Computed values

PET-OMAD-S+D3(BJ) (machine-learned potential) predicts that As2BiCa4SbZn2 in No. 8 (remark: without LO-TO splitting) has a highest phonon wavenumber at q = 0 (without LO–TO splitting) of 248 cm-1.
DFT (LDA) predicts that CuPd6Sb2 in No. 189 (remark: doubtful: it includes the strain energy of another functional's geometry) has a ΔH_f of -0.28 eV/atom.